Q: What does r2SCAN with half a core hole give for the O atom (of those within 4 Å) whose 1s level changes most at an O vacancy (charge +2) in amorphous phase of In-Ga-Zn-O with 1:3:2 cation stoichiometry (remark: such values missed their lab check; a learned potential made the glass; some sites include a lasting rearrangement of the glass)?
A: The shift of the onset of the O K-edge absorption (relative to the same atom without the defect, mean over the 5 sites where it's bonded to 1 In and 2 Ga) is -0.47 eV, the shift of the onset of the O K-edge absorption (relative to the same atom without the defect, mean over the 6 sites where it's bonded to 1 In, 2 Ga and 1 Zn) is 0.17 eV, the shift of the onset of the O K-edge absorption (relative to the same atom without the defect, mean over the 3 sites where it's bonded to 1 In, 1 Ga and 1 Zn) is -0.70 eV and the shift of the onset of the O K-edge absorption (relative to the same atom without the defect, mean over the 3 sites where it's bonded to 1 In, 1 Ga and 2 Zn) is -0.02 eV.

Task: estimate the RPBE result for tungsten at the coherent Ir(111)//Ru(0001) interphase boundary (0.77 nm² of interface per solute atom, supercell with 1:1 surface cells, rotation angle 0°, in-plane strains in Ru of 0.5% and 0.5%) (remark: the same calculation in r2SCAN missed its lab check; an idealized interface, with no sites tried inside the Ru; the conductor would break within itself first).
Answer: Rice-Wang change in the work of separation per solute atom (negative if embrittling) (solute on the Ru fracture surface) 2.57 eV

Q: What does DD-PBE0 on HSE06 geometries give for Ba on Hf's site next to Ba on Hf's site in monoclinic HfO2 (space group P21/c) (charge -1, spin 1/2, about C1 symmetry, nucleus: Hf with 7 O at 2.07 to 2.32 Å, 3.79 Å from the atom with the most spin) (remark: this charge is never the stable one; the isotropic part lacks core polarization)?
A: The isotropic ¹⁷⁷Hf hyperfine coupling a is 11.5 MHz and the axial ¹⁷⁷Hf hyperfine coupling b (A∥ = a + 2b) is 4.02 MHz.

Task: estimate the HSE06 ΔSCF on r2SCAN geometries result for an O atom (neighbours Ga at 1.83 Å (which has 4 O), Ga at 1.93 Å (4 O), Ga at 1.97 Å (4 O); 2.11 Å from the defect) at an O vacancy (charge +2; the missing O was bonded to 2 Ga and 1 Zn; nearest metals Ga at 1.8 Å, Zn at 2.5 Å, Ga at 2.6 Å, Ga at 2.7 Å and Ga at 3.4 Å) in amorphous gallium zinc oxide with an atomic Ga:Zn ratio of 1:1 (remark: not checked against measurements; a learned potential made the glass; includes a lasting rearrangement of the glass; without the cell's charged background, about 0.2 eV higher per unit of positive charge).
Answer: core-level O 1s binding-energy shift (relative to its element's mean in the defect-free film) 1.32 eV

Task: estimate the HSE06 (partly with r2SCAN force constants) + T-matrix result for Si on N's site in wurtzite AlN (space group P63mc) (charge -1) (remark: not checked against measurements; the defect's scattering is probably a little low; a charged defect's resonance can depend on the cell's size; the change in the bonds probably reaches beyond the atoms calculated).
Answer: lowest resonant phonon-scattering frequency (sharp or broad, from the scattering phase shifts) 5.0 THz

Q: What does r2SCAN+rVV10//rev-vdW-DF2 give for the reaction 5 Sc(N(CH3)2)3(g) + 9/2 SiCl4(g) → Sc5Si3(s) + 11 CH3NCH2(g) + 3/2 SiCl2(g) + 4 HCN(g) + 4 CH4(g) + 15 HCl(g) (remark: this method missed its lab check, putting depositions too far uphill)?
A: The electronic reaction energy is 33.05 eV, the reaction free energy with each gas at 1 bar (200 °C) is 12.24 eV, the reaction free energy with each gas at 1 bar (300 °C) is 8.47 eV and the reaction free energy with each gas at 1 bar (400 °C) is 4.70 eV.

Q: What does DD-RSH-CAM give for Sb replacing Mg (SbMg) in ordered Mg0.5Zn0.5O (space group Pmc21, No. 26) (ordered alloy) (remark: this charge state isn't settled)?
A: The distance from the Sb atom to its nearest neighbour, O (charge +3) is 1.86 Å, the displacement of the Sb atom from the lattice site (charge +3) is 0.05 Å, the distance from the Sb atom to its nearest neighbour, O (charge +1) is 1.96 Å and the displacement of the Sb atom from the lattice site (charge +1) is 0.09 Å.

Q: What does rev-vdW-DF2 give for an ordered monolayer of the silanetriol C4H12O3Si (O-H* + R-Si(OH)3 → O-Si(OH)2R* + H2O, R = butyl) on α-quartz SiO2(10-10) with 7.6 vicinal silanols per nm² (3.82 molecules/nm², 1 per cell) (remark: the silanes aren't cross-linked)?
A: The number of gauche bonds in the tails is 0 per cell, the mean number of bonds to the surface is 1 per molecule and the bond length from the molecule's Si to the surface's O is 1.71 Å.

Q: What does PBE0-D3(BJ)/SMD//B3LYP-D4 with 12 explicit outer waters give for the aqueous equilibrium [Rh(H2O)6]³⁺ + C3H3N2⁻ ⇌ [Rh(C3H4N2)(OH)(H2O)4]²⁺ + H2O (ligand, in any protonation state: imidazole) (remark: the same calculation in ωB97M-V/SMD missed its lab check; the method's mean absolute error on like measurements is 3.3 log units)?
A: The log10 of the binding constant at 25 °C is 24.6.

Task: estimate the r2SCAN result for an In atom (bonded to 5 O; 3.40 Å from the defect) at an O vacancy holding two H (charge 0; as two H on metals; the missing O was bonded to 2 In and 1 Zn; nearest metals Zn at 1.9 Å, In at 2.2 Å, In at 2.4 Å, Zn at 3.2 Å and In at 3.4 Å) in amorphous In-Zn oxide (In:Zn = 5:1) (remark: not checked against measurements; a learned potential made the glass; the structure isn't a minimum in HSE06; with the core hole its sign may differ).
Answer: initial-state In 1s binding-energy shift (relative to its element's mean in the defect-free film) 0.27 eV and initial-state In 1s binding-energy shift (relative to the same atom without the defect) -0.04 eV

Task: estimate the r2SCAN result for an In atom (bonded to 6 O; 3.82 Å from the defect) at an O vacancy (charge 0; the missing O was bonded to 2 In and 1 Zn; nearest metals In at 1.5 Å, In at 1.9 Å, Zn at 2.1 Å, Zn at 3.6 Å and In at 3.6 Å) in amorphous In-Zn oxide (In:Zn = 2:1) (remark: not checked against measurements; a learned potential made the glass; includes a lasting rearrangement of the glass; with the core hole its sign may differ).
Answer: initial-state In 1s binding-energy shift (relative to its element's mean in the defect-free film) 0.40 eV and initial-state In 1s binding-energy shift (relative to the same atom without the defect) -0.07 eV

Task: estimate the rev-vdW-DF2//r2SCAN+rVV10 result for OH adsorbed on β-Si3N4(0001) with 6.0 Si-H and 6.0 NH per nm² (coverage 0.67 per nm², reacted: its O on 1 Si, H came loose from the slab, and in the surface 1 Si-H bond opened) (remark: not checked against measurements; other products may be lower).
Answer: reactive adsorption energy from the gas (negative if exothermic) -1.82 eV

Task: estimate the HISS result for Cl_i in a-In-Ga-O (In:Ga = 1:2) (at a site where it relaxes in charge state -1 to a chloride ion with one Cl–Ga bond of 2.62 Å and two Cl–In bonds of 2.81 and 2.83 Å, Fermi level at the CBM, relative to ½Cl2) (remark: a learned potential made the glass; not checked against measurements; one site in one model).
Answer: formation energy (charge -1) -1.11 eV

Q: What does r2SCAN+rVV10 give for ZnO with 25% cation-site Ca doping in the layered-hexagonal (h-BN-type) phase, layers held planar (wz (0001) in-plane lattice, ε_∥ = +2%, 1 SQS, Zn36Ca12O48)?
A: The effective coordination number of Zn is 3.6, the mean bond length of Zn is 1.962 Å, the effective coordination number of Ca is 4.7, the mean bond length of Ca is 2.214 Å, the effective coordination number of O is 3.6 and the mean bond length of O is 2.008 Å.

Q: What does harmonic transition-state theory on rev-vdW-DF2 give for the reaction PtCl2(CO)2* → PtCl2(CO)* + CO* on Si-terminated PtSi(011) (axes b < a < c) precovered with 2.5 H per nm² (supercell area of 1.58 nm²) (remark: this method missed its lab check on clean surfaces' barriers; a lower path, on which other bonds change too, may exist; any barrier to entering the layer is left out; may be too fast, as any rise to the separated fragments isn't counted)?
A: The log10 of the reaction probability per collision from the gas (300 °C, if the layer doesn't block it) is 0.0.

Q: What does rev-vdW-DF2 give for CH2NH adsorbed on the Al/Ru-terminated RuAl(110) surface (remark: this method missed its lab check)?
A: The adsorption energy (negative if bound) is -1.93 eV and the formation energy (against CH4(g), NH3(g) and H2(g)) is 0.48 eV.

Q: What does HISS give for the vacancy–Sn complex (VAs–SnGa) in GaAs (total magnetic moment 0 μB for q = 0 and 1 μB for q = -1) (remark: the same atoms are lower as another defect; such barriers missed their lab check, and real ones can be far lower)?
A: The classical capture barrier from the configuration-coordinate curves (electron capture at charge 0) is 0.01 eV and the Marcus capture barrier (electron capture at charge 0) is 0.00 eV.

Q: What does r2SCAN+rVV10//rev-vdW-DF2 give for Al(iPr-amd)I adsorbed on Al/Cu-terminated η2-CuAl(001) (axes b < c < a) (iPr-amd: N,N'-diisopropylacetamidinate) (remark: the same calculation in rev-vdW-DF2 missed its lab check)?
A: The formation energy (against Al(s), CH4(g), NH3(g), HI(g) and H2(g)) is 3.42 eV.

Task: estimate the rev-vdW-DF2 result for Pd in place of one Rh atom in the top plane of the Rh(100) surface (remark: this method missed its lab check on pure metals).
Answer: substitution energy (Pd taken from solid Pd, Rh returned to solid Rh) -0.29 eV and segregation energy (from the like site 3.7 Å deep, negative if this site is favored) -0.56 eV

Task: estimate the r2SCAN+rVV10 result for HfO2 in the tetragonal P42/nmc phase with 6.25% scandium and 6.25% vanadium substitution on the cation sublattice (zero external stress, random alloy modelled by one Hf28Sc2V2O64 SQS) (remark: the tetragonal cell is distorted, and is tetragonal only on average).
Answer: effective coordination number of O 3.1 and mean bond length of O 2.081 Å

Q: What does RPBE//rev-vdW-DF2 give for the elementary step *SiClF3 → *SiF3 + *Cl on the Ni/Si-terminated (010) facet of NiSi in the cell setting with b < a < c (remark: the reactant is unbound in this method, so this means little)?
A: The activation barrier from the adsorbed reactant is 0.72 eV.

Q: What does r2SCAN+rVV10 give for a surface W atom (bonded to 10 W, and to C of the adsorbate; level with the adsorbate-free surface's top heavy atom) beside intact adsorbed C2H4 on pristine W(110) (coverage 0.88 × 10¹⁴ cm⁻²)?
A: The shortest bond length W-W is 2.70 Å, the longest bond length W-W is 3.18 Å and the bond length W-C (to the adsorbate) is 2.43 Å.

Q: What does DD-r2SCAN give for the Sn–Ca complex (SnGa–CaGa) in β-Ga2O3 (space group C2/m, No. 12) (lowest-energy structure taken separately for each charge) (remark: not checked against measurements)?
A: The relaxation volume (charge 0) is 17.8 Å³, the slope of the formation energy with tensile biaxial strain in the (001) plane (charge 0) is -333 meV/% and the slope of the formation energy with tensile strain under uniaxial stress along [100] (charge 0) is -66 meV/%.

Task: estimate the r2SCAN result for Re replacing Hf (ReHf) in ordered Hf0.5Zr0.5O2 (space group Cmmm, No. 65) (remark: the spin is unsure).
Answer: unpaired electrons (charge -3) 0.0, local moment on the Re atom (charge +2, in its PAW sphere) 0.84 μB, local moment on the Re atom (charge +1, in its PAW sphere) 1.65 μB, local moment on the Re atom (charge 0, in its PAW sphere) 2.49 μB, local moment on the Re atom (charge -1, in its PAW sphere) 1.72 μB and local moment on the Re atom (charge -2, in its PAW sphere) 0.98 μB